Simulation summary

La₃RhO₆ (R3̄) | r2SCAN | depth of the self-trapped hole's level 1.29 eV | hole self-trapping energy 0.61 eV